DFT results

| Formula | Symmetry | Case | Theory | Remark | γ_surf [J m-2] |
|---|---|---|---|---|---|
| rhombohedral Pb₃Sn₂Se₄Te | R3m, no. 160 | (112̄0)-oriented surface, 4.3 Å slab | PBEsol | - | 0.3 |
| hexagonal V₄ZnC₂S | P6̄m2, no. 187 | (112̄0)-oriented surface, 6.0 Å slab | PBEsol | - | 2.6 |
| Cs2Cu2SSe | Amm2 | (010) surface, 5.4 Å film | r²SCAN | - | 0.2 |
| monoclinic TiAlNb₂C₄ | C2/m, no. 12 | (010)-oriented surface, 4.6 Å slab | r²SCAN | - | 3.4 |
| monoclinic Mg₂La₈In | C2/m, no. 12 | (001)-oriented surface, 7.6 Å slab | r²SCAN | - | 0.9 |
| orthorhombic La₃Ni | Pnma, no. 62 | (100)-oriented surface, 3.5 Å slab | PBEsol | - | 1.1 |
| trigonal ordered Ga₀.₂₅Al₀.₇₅As₀.₅Sb₀.₅ | P3m1, no. 156 | (112̄0)-oriented surface, 4.2 Å slab | r²SCAN | - | 0.5 |
| tetragonal FeZn₂ | I4/mmm, no. 139 | (110)-oriented surface, 7.3 Å slab | LDA | doubtful: it includes the strain energy of another functional's geometry | 2.3 |
| tetragonal La₂SnO | P4/nmm, no. 129 | (001)-oriented surface, 9.2 Å slab | PBEsol | - | 0.5 |
| trigonal ordered Mg₀.₂₅Cd₀.₅Hg₀.₂₅Te | P3m1, no. 156 | (112̄0)-oriented surface, 4.6 Å slab | r²SCAN | - | 0.2 |
| tetragonal Rb₄HfTe₄ | I4̄2m, no. 121 | (110)-oriented surface, 5.2 Å slab | r2SCAN+SOC | doubtful: it includes the strain energy of another functional's geometry | 0.2 |
| ZrIn3 | I4/mmm | (100) surface, 10.6 Å film | HSE06 | doubtful: it includes the strain energy of another functional's geometry | 1.3 |
| rhombohedral La₂SbSe | R3̄m, no. 166 | (112̄0)-oriented surface, 11.1 Å slab | r²SCAN | - | 1.0 |
| tetragonal NbZnGa | P4/nmm, no. 129 | (100)-oriented surface, 9.2 Å slab | HSE06 | doubtful: it includes the strain energy of another functional's geometry | 2.1 |
| orthorhombic Mg₄La₂PtPd | Amm2, no. 38 | (010)-oriented surface, 4.3 Å slab | HISS | doubtful: it includes the strain energy of another functional's geometry | 0.9 |
| trigonal MoCo₃Si₅ | P3m1, no. 156 | (112̄0)-oriented surface, 7.5 Å slab | HISS | doubtful: it includes the strain energy of another functional's geometry | 2.4 |
| In3Al2Sb5 | R3m | (11-20) surface, 9.0 Å film | WC | doubtful: it includes the strain energy of another functional's geometry | 0.5 |
| Mg2CdZn2Se5 | I-4m2 | (100) surface, 4.1 Å film | PET-OMat-S (machine-learned potential) | - | 0.3 |
| triclinic SrCuO₄ | P1̄, no. 2 | (001)-oriented surface, 6.1 Å slab | r²SCAN | - | 0.7 |
| laurionite-type SrHOI | - | (010)-oriented surface, 4.2 Å slab | MACE-MPA-0 (machine-learned potential) | - | 0.3 |
| tetragonal RuGeSi | P4/nmm, no. 129 | (001)-oriented surface, 5.4 Å slab | r²SCAN | - | 1.2 |
| monoclinic Ti₂Pd₅ | C2/c, no. 15 | (001)-oriented surface, 10.6 Å slab | HSE06 | doubtful: it includes the strain energy of another functional's geometry | 1.8 |
| KCaAs | P4/nmm | (100) surface, 10.1 Å film | LDA | doubtful: it includes the strain energy of another functional's geometry | 0.5 |
| tetragonal AgCuZn₂ | I4̄m2, no. 119 | (100)-oriented surface, 5.6 Å slab | r2SCAN+SOC | - | 1.2 |
| B11 TiAu | P4/nmm, no. 129 | (100)-oriented surface, 9.9 Å slab | HSE06 | doubtful: it includes the strain energy of another functional's geometry | 2.0 |
| tetragonal Pd₂In₃ | P4/mbm, no. 127 | (100)-oriented surface, 7.3 Å slab | PET-MAD-S 1.6 (machine-learned potential) | - | 1.0 |
| Mg2ZrTi | P4mm | (110) surface, 4.2 Å film | HSE06 | doubtful: it includes the strain energy of another functional's geometry | 1.3 |
| monoclinic Y₅TeSe₅ | C2/m, no. 12 | (100)-oriented surface, 12.2 Å slab | r²SCAN | - | 1.2 |
| purple plague (AuAl₂) | - | (311)-oriented surface, 16.3 Å slab | PBEsol | - | 1.6 |
| Sc6Sn2O | P-3m1 | (0001) surface, 15.3 Å film | HSE06 | doubtful: it includes the strain energy of another functional's geometry | 1.2 |
| monoclinic BaSrCrO₄ | P2₁/m, no. 11 | (010)-oriented surface, 11.5 Å slab | r2SCAN+rVV10 | doubtful: it includes the strain energy of another functional's geometry | 0.7 |
| monoclinic Ca₂FeMoO₆ | P2₁/c, no. 14 | (010)-oriented surface, 5.5 Å slab | PET-OMat-S (machine-learned potential) | - | 0.9 |